Computed values

r2SCAN+rVV10 shifted to the HSE06 gap predicts that BaAg2SiTe3Se (space group No. 8) has a long-wavelength index of refraction of 2.78, an optical permittivity ε_opt of 7.74, a 589 nm refractive index of 3.19, an optical birefringence (λ → ∞) of 0.287, a birefringence (λ = 589 nm) of 0.394 and a threshold energy for direct absorption of 1 per micrometer of 2.11 eV. r2SCAN+rVV10 shifted to the HSE06 gap predicts that CuAs4S3Cl (space group No. 57) has a long-wavelength index of refraction of 2.66, an optical permittivity ε_opt of 7.06, a 589 nm refractive index of 2.92, an optical birefringence (λ → ∞) of 0.150, a birefringence (λ = 589 nm) of 0.184 and a threshold energy for direct absorption of 1 per micrometer of 2.65 eV. r2SCAN+U shifted to the HSE06 gap predicts that Li5CrO4 (space group P2/m) has a long-wavelength index of refraction of 1.81, an optical permittivity ε_opt of 3.27, a 589 nm refractive index of 1.84, an optical birefringence (λ → ∞) of 0.054, a birefringence (λ = 589 nm) of 0.060 and an Abbe no. of 39. r2SCAN+U shifted to the HSE06 gap gives Ti4O7 (space group P1) a long-wavelength index of refraction of 2.68, an optical permittivity ε_opt of 7.20, a 589 nm refractive index of 1.91, an optical birefringence (λ → ∞) of 0.426, a birefringence (λ = 589 nm) of 0.843 and a threshold energy for direct absorption of 1 per micrometer of 1.29 eV. r2SCAN+rVV10 shifted to the HSE06 gap predicts that ordered BaTe0.5S0.5 (space group No. 123) has a long-wavelength index of refraction of 2.23, an optical permittivity ε_opt of 4.97, a 589 nm refractive index of 2.40, an optical birefringence (λ → ∞) of 0.011, a birefringence (λ = 589 nm) of 0.025 and a threshold energy for direct absorption of 1 per micrometer of 2.76 eV. r2SCAN shifted to the HSE06 gap predicts that RbBS3 (space group P21/c) has a long-wavelength index of refraction of 2.00, an optical permittivity ε_opt of 4.02, a 589 nm refractive index of 2.06, an optical birefringence (λ → ∞) of 0.255, a birefringence (λ = 589 nm) of 0.295 and an Abbe no. of 23. r2SCAN+U shifted to the HSE06 gap gives PbFe2(SeO3)4 (space group No. 1) a long-wavelength index of refraction of 2.03, an optical permittivity ε_opt of 4.10, a 589 nm refractive index of 2.10, an optical birefringence (λ → ∞) of 0.124, a birefringence (λ = 589 nm) of 0.137 and an Abbe no. of 18. r2SCAN+rVV10 shifted to the HSE06 gap gives Ga2GeTe (space group I-42d) a long-wavelength index of refraction of 3.53, an optical permittivity ε_opt of 12.5, a 589 nm refractive index of 4.62, an optical birefringence (λ → ∞) of 0.023, a birefringence (λ = 589 nm) of 0.096 and a threshold energy for direct absorption of 1 per micrometer of 1.23 eV.